Ge(111) with a monolayer of H (one on each outermost Ge atom), etch step (*Ge)SiH(OH)2 + HCl(g) → *GeH + SiHCl(OH)2(g) (HCl breaking the last Si-Ge back bond), 1.25 nm² cell by rev-vdW-DF2//r²SCAN+rVV10 (remark: not checked against measurements) → energy of adsorption before reaction (negative = favourable) -0.33 eV, reaction energy ΔE$_{r}$ (free reactants → free products) -0.61 eV, E(adsorbed products) − E(separated reactants) -0.84 eV, desorption energy of the gas-phase product 0.23 eV
amorphous SiO$_{2}$ slab terminated with OH at an areal density of 4.1 nm⁻², etch step (*O)2SiF2 + SF4(g) → (*O)SiF3 + *OSF3 (SF4 breaking the Si-O back bond; once the site has reacted with 1 HF), at the Si that starts bonded to F at 1.57, F at 1.58, O at 1.59 and O at 1.61 Å, whose 1.61 Å bond breaks, 1.45 nm² cell by rev-vdW-DF2//r²SCAN+rVV10 (remark: not checked against measurements; one patch of a glass that a learned potential made; one site of one small amorphous model; the surface is metastable, as it has a lower form) → energy of adsorption before reaction (negative = favourable) -0.56 eV, ΔE (separated reactants → product) -0.32 eV, ΔE$_{rxn}$ (separated reactants → product, best site found) -0.72 eV
Si(111):Cl, reaction SiH4(g) + Cl* → SiH3* + HCl(g) (exchange with a surface group; the two bonds swap partners) at a surface Si atom, 1.15 nm² cell by HSE06-D3(BJ)//r²SCAN+rVV10 with a CCSD(T) cluster correction (remark: not checked against measurements) → pre-reaction adsorption energy (negative = energetically favorable) -0.16 eV, reaction energy after byproduct desorption, relative to the separated reactants 0.58 eV, ΔE$_{rxn}$ from separated reactants to products still adsorbed on the surface 0.41 eV, desorption energy E$_{des}$ of the gaseous product 0.17 eV
Si$_{3}$N$_{4}$(0001) (beta phase) with surface concentrations of 6.0 × 10¹⁴ F/cm² and 6.0 × 10¹⁴ NH/cm², ligand transfer F* + AlCl(CH3)2 → CH3* + AlFCl(CH3), which hands CH3 to a top Si atom (originally bonded to 3 N and 1 F), 1.50 nm² cell by ωB97M-V//r²SCAN+rVV10 with a CCSD(T) cluster correction (remark: not checked against measurements) → adsorption energy of the reactant in the initial state, negative when bound -0.91 eV, reaction energy ΔE = E(separated products) − E(separated reactants) -0.29 eV, reaction energy to the adsorbed products, referenced to the separated reactants, excluding desorption -0.78 eV, desorption energy (E$_{des}$) of the gas-phase product 0.49 eV
hydroxylated Al$_{2}$O$_{3}$(0001) of the α phase, with 15.3 bridging OH groups per nm², reaction O-H* + Ga(NMe2)3 → O-Ga(NMe2)2* + HNMe2 (first ligand exchange), 1.37 nm² cell by HSE06-D3(BJ)//r²SCAN+rVV10 (remark: not checked against measurements) → pre-reaction adsorption energy (negative = energetically favorable) -1.78 eV, reaction energy at the best site found, after byproduct desorption and relative to the separated reactants -1.54 eV